DFT results

crystal; symmetry; system; theory; remark; result; experimental value
CoPt2Ni9; P4/mmm; +1.6% uniaxial strain along [100]; DFT (r2SCAN); -; "unit-cell parameter c 10.56 angstrom; ρ_calc 11.73 g/cc; mean NN distance 2.489 angstrom; shortest center-to-vertex distance in the Pt coordination polyhedron 2.546 angstrom; largest Pt–ligand distance in the first coordination shell 2.583 angstrom; average transverse strain -0.569 %"; -
Zr₆AlGa₂N₃; C2/m, #12; -; r2SCAN+SOC; doubtful: it includes the strain energy of another functional's geometry; formation enthalpy -1.20 eV per atom; -
Y₂C₃N₆; R3̄c, #167; +3.6% biaxial strain in the (0001) plane; hybrid DFT (HSE06); -; "calculated Eg^dir 5.282 eV; elastic strain energy 11.91 meV atom⁻¹; mean in-plane normal stress in the tension-positive convention 3.365 GPa"; -
TaNb₂Mo₂W₆; Cm, #8; -3% biaxial strain in the (100) plane; TASK; -; calculated E_gap 0.00 eV; -
MgAgCl₃; R3̄, #148; -; hybrid DFT (HSE06); -; calculated E_gap 4.56 eV; -
rock-salt YN; Fm-3m; -; WC; doubtful: the gap is so narrow that the bands may be crossed or inverted; calculated E_gap 0.10 eV; band gap = 1.5 eV
PdAs₂O₆; P3̄1m, #162; +1% biaxial strain in the (10-10) plane; DFT (PBEsol); -; cell volume per atom 10.8 A^3/atom; -
CaZn₇O₈; P3m1, #156; -; DFT (r2SCAN); -; harmonic average of the effective mass of holes over crystal directions 0.733 m₀; -
ScO₂; I4₁/amd, #141; -; DFT-LDA; -; calculated E_gap 0.00 eV; -
In₄BNP₄; R3m, #160; -1.2% uniaxial strain along [0001]; DFT (r2SCAN); -; average transverse strain 0.337 %; -
Zn₆STe₅; C2/m, #12; -; DFT (r2SCAN); -; calculated E_gap 0.00 eV; -
BeHg3S4; P-43m; -1.2% biaxial strain in the (001) plane; DFT (PBEsol); -; electron effective mass m* 0.09 m₀; -
LiMnPO₅; P1̄, #2; -; HLE16; -; net magnetization 0.00 μB per atom; -
IrCo6Pt; P-6m2; -; HISS; -; "DOS near EF (about ±0.2 eV) 0.200 states/eV per atom; spin polarization near the Fermi level -4.29 %; largest single-site spin moment (m_max) 2.199 μB"; -
NbN; Fm-3m; -; LDA (VWN); doubtful; DOS near EF (about ±0.2 eV) 0.453 states/eV per atom; -
CsEuTe₂; P6₃/mmc, #194; -1.2% uniaxial strain along [0001]; DFT (PBEsol); -; net magnetization 1.51 μB per atom; -
CaFeNiSi2; I-4m2; -2% biaxial strain in the (001) plane; DFT (r2SCAN); -; "DOS near EF (about ±0.2 eV) 0.369 states/eV per atom; elastic strain energy 10.43 meV atom⁻¹; mean in-plane normal stress in the tension-positive convention -5.632 GPa"; -
CoNiAgAl₃; P4mm, #99; -; hybrid DFT (HSE06); -; net magnetization 0.14 μB per atom; -
CdS; R3m, #160; at 3 GPa; DFT (r2SCAN); -; harmonic average of the effective mass of holes over crystal directions 0.384 m₀; CdS (phase not stated) at ambient pressure: hole mass = 0.8 m_e (weighted average)
LaRe₂B₂; I4/mmm, #139; -; PET-OMat-S (machine-learned potential); without LO-TO splitting; highest phonon wavenumber at q = 0 (without LO–TO splitting) 629 cm⁻¹; -
HBr phase III; -; +2.4% biaxial strain in the (001) plane; rev-vdW-DF2; -; electron effective mass m* 0.38 m₀; -
Fr₈Pd₄SbAs₃; Imm2, #44; -; DFT (PBEsol); -; cell volume per atom 37.6 A^3/atom; -
SnS₂; R3̄m, #166; +2.4% uniaxial strain along [1-100]; SevenNet-0+D3(BJ) (machine-learned potential); -; cell volume per atom 22.9 A^3/atom; -
Ta₂Zn; Fmmm, #69; -1% uniaxial strain along [010]; WC; -; "reflectance at 589 nm 54.12 %; RI at 589 nm 3.055; k (589 nm) 3.193; RI at 193 nm 1.397; k (193 nm) 2.580"; -